Computed values

With HISS, we obtain for a lead atom occupying an indium lattice site (Pb_In) (site 3 of 3) in Ba2Ag3In4Ga (space group C222) (1/12 substitution) an average DOS within approximately ±0.4 eV of the Fermi level of 0.449 states/eV per atom.
Calculations on a ruthenium atom occupying a niobium lattice site (Ru_Nb) (next to 2 Au and 12 Nb) in Nb3Au2 (space group I4/mmm) (1/15 substitution) with DFT (PBEsol) yield an average DOS within approximately ±0.4 eV of the Fermi level of 0.637 states/eV per atom.
Calculations on a germanium atom occupying an indium lattice site (Ge_In) (4-fold site) in MgLa2Zn4In3 (space group C222) (1/9 substitution) with DFT (r2SCAN) yield an average DOS within approximately ±0.4 eV of the Fermi level of 0.343 states/eV per atom.
With DFT (r2SCAN), we obtain for PtAuGa2 (space group Pmc21) an average DOS within approximately ±0.4 eV of the Fermi level of 0.262 states/eV per atom, an arithmetic mean of the Voigt and Reuss shear moduli of 43.36 GPa, a Young's modulus (Voigt–Reuss–Hill average) of 116.8 GPa, a Poisson's ratio (Voigt–Reuss–Hill average) of 0.347, a polycrystalline P-wave velocity of 3.744 km s⁻¹ and a shear sound speed (polycrystalline) of 1.813 km s⁻¹.